1. amorphous Al2O3 bearing OH, reconstructed and then loaded with 0.9 HF per square nanometre, recoil ejection of F from the surface, momentum imparted along the outward normal to F lying 0.72 Å below the uppermost atom and held to the surface by 1 F-Al bond, 1.11 nm² surface cell at 0 K: DFT (r2SCAN) (remark: a learned potential made the glass) F–Al bond length to the surface before the recoil 1.66 Å, QTAIM charge of the kicked F atom prior to the kick -0.86 e, average Bader charge on the bonded Al neighbours prior to recoil 2.48 e